Simulation summary

CuHf₂Zr₃ [P4/mmm, no. 123]
functional: r2SCAN
formation energy: 0.0 eV/atom

Ni2Si [P-62m]
functional: r2SCAN
formation energy: -0.5 eV/atom
experiment: Ni2Si (Pnma): formation enthalpy = -33.6 kcal/mol (298 K)

As₂B₃InSb₂ [P-4m2, no. 115]
functional: r²SCAN+SOC
formation energy: 0.2 eV/atom

MoPd2Ir [Cmcm]
functional: PET-OMAD-S (machine-learned potential)
formation energy: -0.1 eV/atom

Ti2SSe3 [P-3m1]
functional: PET-MAD-S 1.6 (machine-learned potential)
remark: doubtful: it includes the strain energy of another functional's geometry
formation energy: -1.4 eV/atom

defect chalcopyrite CdAl2Te4 [I-4]
functional: LAK
remark: doubtful: it includes the strain energy of another functional's geometry
formation energy: -0.5 eV/atom

Ir₂Y₃Zn [P4/mmm, no. 123]
functional: r²SCAN+D3(BJ)-ATM
formation energy: -0.8 eV/atom

BaAu [P63/mmc]
functional: SG4
formation energy: -0.5 eV/atom

AlLaZn [Imm2, no. 44]
functional: r²SCAN+SOC
formation energy: -0.5 eV/atom

HfP₂Pd₂ [P-3m1, no. 164]
functional: LAK
formation energy: -0.7 eV/atom

MoReSSe₃ [P3m1, no. 156]
functional: r²SCAN-L
remark: doubtful: it includes the strain energy of another functional's geometry
formation energy: -0.5 eV/atom

Ru₂VZr [P4/mmm, no. 123]
functional: r2SCAN
formation energy: -0.4 eV/atom

NbO₄Tl₃ [Imm2, no. 44]
functional: PBEsol
formation energy: -1.6 eV/atom

Os₂P₂Y [I4/mmm, no. 139]
functional: HSE06
formation energy: -0.9 eV/atom

Al7Sb [P-6m2]
functional: MACE-MPA-0 (machine-learned potential)
formation energy: 0.1 eV/atom

Al4AsSb3 [Pmm2]
functional: PET-MAD-S 1.6 (machine-learned potential)
formation energy: -0.3 eV/atom